transition-state theory on HSE06-D3(BJ)//r2SCAN+rVV10 with a ωB97M-V cluster correction gives the reaction O-WCl4* + BEt3 → O-WEtCl3* + BEt2Cl (ligand swap with a co-reactant; following O-H* + WCl5 → O-WCl4* + HCl; the grafted W is bonded to one O and one OH of the surface) on α-cristobalite SiO2(101) terminated by 4.9 non-geminal single silanol groups per nm² (cell cross-section 1.63 nm² parallel to the surface) (remark: not checked against measurements; the reference surface relaxed to a lower form) a common logarithm of the rate constant in s⁻¹ for the adsorbed reactant to cross the barrier at 100 °C of -2.4, a common logarithm of the rate constant in s⁻¹ for the adsorbed reactant to cross the barrier at 200 °C of 0.7, a common logarithm of the rate constant in s⁻¹ for the adsorbed reactant to cross the barrier at 300 °C of 2.7 and a common logarithm of the rate constant in s⁻¹ for the adsorbed reactant to cross the barrier at 400 °C of 4.1.